First-principles data

[HSE06 + SOC] BaSrGaGeN (space group P21/m), holes: 300 K Seebeck coefficient when doped to 1e+18 carriers per cubic centimeter = 457 μV/K, 300 K Seebeck coefficient when doped to 1e+19 carriers per cubic centimeter = 265 μV/K, 300 K Seebeck coefficient when doped to 1e+20 carriers per cubic centimeter = 104 μV/K, 300 K Seebeck coefficient when doped to 1e+21 carriers per cubic centimeter = 12 μV/K
[r2SCAN meta-GGA] Sr3ZrF10 (space group Cmcm): energy above the convex hull = 2 meV/atom, energy of cohesion = 5.62 eV per atom, density = 4.67 g/cc
[r2SCAN meta-GGA] La2SnO2S3 (space group Pnma): orientation-averaged linear expansion coefficient α(300 K) = 13.1 ppm/K, mean linear CTE at 300 K (full QHA) = 14.7 ppm/K, Gruneisen constant at 300 K = 1.50, isochoric temperature derivative of pressure at 300 K = 2.6 MPa/K, ΔVZP/V_static = 0.53 % of volume, V(300 K) = 21.06 Å^3/atom
[r2SCAN meta-GGA] Bi2(SeO4)(TeO3)2 (space group C2/c): nearest-neighbour Se–O distance = 1.65 Å, nearest-neighbour Te–O distance = 1.87 Å, nearest-neighbour Bi–O distance = 2.21 Å